Computed values

## ZrB2 [P6/mmm], Ag on Zr's site, rich limits set by the pure elements or spontaneous vacancies, ignoring other compounds
r²SCAN results
remark: not checked against measurements; may not be converged with the cell's size
Ag impurity formation energy in the Zr-rich limit, referenced to bulk Ag: 5.96 eV
Ag impurity formation energy in the B-rich limit, referenced to bulk Ag: 2.76 eV

## rhodium monosilicide (RhSi) [Pnma], germanium substitutional on silicon
r²SCAN results
remark: not checked against measurements
solution energy of Ge relative to bulk Ge and bulk Si: 0.65 eV

## titanium monosilicide (TiSi) [Pnma], potassium substitutional on titanium, chemical-potential range limited by precipitation of the pure elements or by vacancies forming spontaneously, without other compounds as competing phases
optB86b-vdW on r²SCAN geometries results
remark: not checked against measurements
K impurity formation energy in the Ti-rich limit, referenced to bulk K: 5.70 eV
K impurity formation energy in the Si-rich limit, referenced to bulk K: 4.15 eV

## an extra Rh atom in borosilicate glass with four B to 15 Si, charge +2, Fermi level at mid-gap, mean over cells' lowest sites
HSE06 on r²SCAN geometries results
remark: not checked against measurements; the glass is a bond-switching model
solution energy with a gas-phase Rh atom as reference: 1.02 eV